First-principles data

1. non-crystalline Si3N4 with 4.3 surface NH2 and 4.3 surface NH per square nanometer, reaction N-H* + Ru(tmm)(CO)3 → N-Ru(CO)3(tmm·H)* (Ru(tmm)(CO)3 = tricarbonyl(trimethylenemethane)ruthenium) at a full inhibitor layer of benzotriazole (bound by benzotriazole + NH2* → C6H4N3* + NH3; 3.4 per nm²), less one molecule per cell,, 1.16 nm² cell: optB88-vdW//r2SCAN+rVV10 (remark: not checked against measurements; its edge-sharing tetrahedra may be unusually reactive; one patch of a glass that a learned potential made; the slab has a lower form) ΔE_rxn (separated reactants → adsorbed products) 0.21 eV
2. IrH(CO)3* → Ir(CO)3* + H* on Al/Ir-terminated IrAl(110): rev-vdW-DF2 (remark: this method puts whole depositions too far uphill) ΔE_r (each adsorbed species calculated separately) -0.60 eV